DFT results

Within r²SCAN+rVV10, wurtzite-type GaN with ytterbium substituted on 8.33% of the cation sites (relaxed lattice parameters and positions (zero stress), one Ga₄₄Yb₄N₄₈ SQS, no configurational averaging) (remark: this method missed its lab check) is found to have an optical permittivity perpendicular to c of 5.53 and an optical permittivity along c of 5.69. wz-AlN:Mg,Si with 16.7% Mg and 16.7% Si as percentages of all cation sites ((0001)-oriented film at -2% biaxial strain, single Al₃₂Mg₈Si₈N₄₈ special quasirandom structure) was studied in LDA (remark: the same calculation in r2SCAN+rVV10 missed its lab check), where its optical permittivity perpendicular to c equals 4.47 and its optical permittivity along c equals 4.74.